{"formula": "Pt2Al", "sg": "Pnma", "case": "r2SCAN structure, axes b < a < c", "xc": "LAK", "Sharvin conductance per unit area through the (001) plane [×10¹⁵ S/m²]": 0.538, "Sharvin conductance per unit area through the (100) plane [×10¹⁵ S/m²]": 0.375, "Sharvin conductance per unit area through the (010) plane [×10¹⁵ S/m²]": 0.488, "Sharvin conductance per unit area through the (110) plane [×10¹⁵ S/m²]": 0.451, "Sharvin conductance per unit area through the (101) plane [×10¹⁵ S/m²]": 0.434, "Sharvin conductance per unit area through the (011) plane [×10¹⁵ S/m²]": 0.515}
{"formula": "orthorhombic CaRh₂B₂", "sg": "Fddd, No. 70", "case": "r²SCAN geometry, a < b < c setting", "xc": "DFT (PBEsol)", "Sharvin conductance per unit area through the (111) plane [×10¹⁵ S/m²]": 0.200}
{"formula": "hexagonal HfRe₂", "sg": "P6₃/mmc, No. 194", "case": "r2SCAN-relaxed structure", "xc": "LAK", "Sharvin conductance per unit area through the (0001) plane [×10¹⁵ S/m²]": 0.642, "Sharvin conductance per unit area through the (101̄0) plane [×10¹⁵ S/m²]": 0.567, "Sharvin conductance per unit area through the (112̄0) plane [×10¹⁵ S/m²]": 0.578, "Sharvin conductance per unit area through the (101̄1) plane [×10¹⁵ S/m²]": 0.607}
{"formula": "tetragonal Ti₃Pd₅", "sg": "P4/mmm, No. 123", "case": "r2SCAN-relaxed structure", "xc": "LAK", "remark": "the lattice has imaginary phonons at 295 K in one or more functionals", "Sharvin conductance per unit area through the (001) plane [×10¹⁵ S/m²]": 0.299, "Sharvin conductance per unit area through the (100) plane [×10¹⁵ S/m²]": 0.595, "Sharvin conductance per unit area through the (110) plane [×10¹⁵ S/m²]": 0.602, "Sharvin conductance per unit area through the (101) plane [×10¹⁵ S/m²]": 0.577, "Sharvin conductance per unit area through the (111) plane [×10¹⁵ S/m²]": 0.595}